First-principles data

formula & symmetry & case & functional & remark & result & experiment \\
\hline
beta1-K2ThF6 & - & neutral K vacancy, 27-atom cell, from the pure elements & r2SCAN+D4 & doubtful: it includes the strain energy of another functional's geometry & defect formation energy 7.5 eV & - \\
PtAu2Sn3 & R-3c & - & DFT (LDA) & - & N(E) within ~0.4 eV of E$_F$ 0.386 states/eV per atom & - \\
NiAl$_2$(100) slab & Immm & 4.7 Å thick film & DFT-HSE06 & doubtful: the k-mesh, or the interpolation on it, may be too coarse & WF 4.5 eV & - \\
Sr$_6$Sn$_2$O & P2$_1$/c & neutral O-site vacancy (VO), 36-atom supercell & TM & doubtful & total magnetization of the cell 0.101 Bohr magnetons; largest local magnetic moment (spin contribution) 0.002 Bohr magnetons & - \\
Fe$_3$PtNi$_8$ & P2/m & neutral antisite Fe on the Ni sublattice (FeNi) (site 5 of 5), 24-atom supercell & DFT-r2SCAN & - & N(E) within ~0.4 eV of E$_F$ 0.623 states/eV per atom; spin polarisation near the Fermi level -56.34 %; total magnetization of the cell 32.75 Bohr magnetons; largest local magnetic moment (spin contribution) 3.158 Bohr magnetons & - \\
D019 MoIr$_3$ & - & Ir-site Fe (FeIr), 1 of 18 replaced & DFT-PBEsol & - & energy of substitution 0.3 eV & - \\
Ge$_2$Si & P1 & - & DFT-HSE06 & - & computed largest eigenvalue gap in the neighborhood of the Fermi level 0.813 eV; computed E$_{LUMO}$ − E$_{HOMO}$ 0.813 eV & - \\
Co$_4$Ni(001) slab & Immm & 12.2 Å thick film & GAM & doubtful: it includes the strain energy of another functional's geometry & specific surface energy 2.8 J/m2 & - \\
tetragonal Pt$_3$Al & P4/mbm & - & PET-OMat-S (machine-learned potential) & - & average volume per atom 15 Å³/atom & - \\
ordered Mg$_{1.5}$Zn$_{0.5}$In & P4/mmm & neutral In-site vacancy (VIn), 24-atom supercell & DFT-r2SCAN & - & N(E) within ~0.4 eV of E$_F$ 0.372 states/eV per atom & - \\
TiNb & - & (110) surface slab, ~14 Å thick, outermost Nb replaced by Zn & DFT (LDA) & - & WF 3.1 eV & - \\
Ba8La & I4/mmm & neutral Ba vacancy (next to 11 Ba and 1 La), 27-atom cell, La-rich & r2SCAN+SOC & doubtful: it includes the strain energy of another functional's geometry & defect formation energy 1.2 eV & - \\
RhCu$_5$ & - & (010) surface slab, ~7 Å thick, outermost Cu replaced by Pt & DFT-PBEsol & - & N(E) within ~0.2 eV of E$_F$ 1.076 states/eV per atom & - \\
HfCrP(001) slab & Pnma & 7.5 Å thick film & vdW-DF-cx & doubtful: it includes the strain energy of another functional's geometry & specific surface energy 2.6 J/m2 & - \\
ordered SnSe$_{0.25}$Te$_{0.75}$ & Cmmm & Se-site P (PSe), 1 of 4 replaced & DFT-PBEsol & doubtful & energy of substitution 1.0 eV & - \\
ordered CdS$_{0.75}$Te$_{0.25}$(11$\bar{2}$0) slab & R3m & 10.6 Å thick film & BLYP+D3 & - & computed smallest direct gap 1.250 eV & - \\
cubic KTaO$_3$ & - & O-site H (HO), 1 of 24 replaced & DFT-PBEsol & - & computed largest eigenvalue gap in the neighborhood of the Fermi level 2.215 eV; computed E$_{LUMO}$ − E$_{HOMO}$ 0.000 eV & undoped KTaO3 (perovskite, cubic, Pm-3m): band gap 3.62 eV (286 K, second of two analyses, Faraday effect) \\
NaP & - & (001) surface slab, ca. 10 Å thick & vdW-DF & - & E$_{vac}$ − E$_{VBM}$ 2.5 eV & - \\
CsFeMo2O8 & P-3 & neutral Li interstitial, 36-atom cell & DFT-PBEsol & not the ground state & total magnetization of the cell 14 Bohr magnetons; largest local magnetic moment (spin contribution) 3.759 Bohr magnetons & - \\
HfPd$_8$Al$_2$ & Immm & neutral Hf self-interstitial (Hf$_\text{i}$), 33-atom simulation cell, with respect to the elemental phases & PET-OMAD-S (machine-learned potential) & - & defect formation energy -1.6 eV & - \\
Sn$_4$PtS$_{10}$ & P$\bar{3}$m1 & neutral antisite Pt on the Sn sublattice (PtSn) (site 2 of 2), 45-atom supercell & r2SCAN+D3(BJ) & - & mean outward relaxation of the nearest neighbours around the defect -0.171 Å; largest host-atom relaxation distance 0.171 Å & - \\
Li2TlAlS4 & C2 & - & DFT-PBEsol & - & unit-cell edge length a 7.990 Å; unit-cell edge length b 10.78 Å; unit cell dimension c 5.650 Å; density ρ 3.602 g/cc; ⟨d$_{NN}$⟩ 2.338 Å; average nearest-neighbor distance around S (CN = 4) 2.414 Å & - \\
RuPdP & F$\bar{4}$3m & Pd-site Au (AuPd), 1 of 8 replaced & WC & doubtful: it includes the strain energy of another functional's geometry & energy of substitution 1.5 eV & - \\
RbMgBi & P4/nmm & - & DFT-PBEsol & - & ΔH$_f$ -0.5 eV atom⁻¹ & - \\
SrSi2 & R-3m & neutral Si vacancy (site 1 of 2), 24-atom cell, Si-rich & DFT-PBEsol & - & defect formation energy 2.3 eV & - \\
Cs2MnFeC6N6 & I4/mmm & P substituting for C, 1 in 12 & DFT (LDA) & - & N(E) within ~0.4 eV of E$_F$ 0.240 states/eV per atom; spin polarisation near the Fermi level -48.22 %; total magnetization of the cell 0.996 Bohr magnetons; largest local magnetic moment (spin contribution) 0.859 Bohr magnetons & - \\
La$_2$Ag$_3$CuAl$_4$ & C222 & - & HSEsol & - & N(E) within ~0.4 eV of E$_F$ 0.481 states/eV per atom & - \\
ZnInSn(110) slab & F$\bar{4}$3m & 4.6 Å thick film & DFT-PBEsol & - & specific surface energy 0.6 J/m2 & - \\
Hg5Se2Te3 & I-4m2 & (100) surface, 4.5 Å film & DFT-PBEsol & - & CBM depth below vacuum 4.1 eV & - \\
La$_2$Ir$_4$CuGa$_3$ & P$\bar{4}$m2 & neutral Ir-site vacancy (VIr) (site 2 of 3), 30-atom simulation cell, with respect to the elemental phases & r2SCAN+D3(BJ)-ATM & - & defect formation energy 1.5 eV & - \\
TiVSi$_4$ & C2/m & - & DFT (LDA) & - & N(E) within ~0.4 eV of E$_F$ 0.482 states/eV per atom & - \\
Li3TaO4 & P2/c & neutral Li vacancy (site 4 of 6), 48-atom cell & TASK & - & total magnetization of the cell 1 Bohr magnetons; largest local magnetic moment (spin contribution) 0.360 Bohr magnetons & - \\